r2SCAN+rVV10 on rescaled rev-vdW-DF2 geometries gives I-substituted Ru(10-11) (one host atom replaced in the top layer) (I moves off-site on relaxation) (remark: the same calculation in rev-vdW-DF2 missed its lab check on pure metals; metastable, as the impurity lies lower away from the site) a formation energy of substitutional I on the Ru site relative to HI(g) − 1/2 H2(g) and Ru(s) of -1.72 eV and an E_seg (vs. equivalent site 4.4 Å deep, negative when this site is preferred) of -5.51 eV.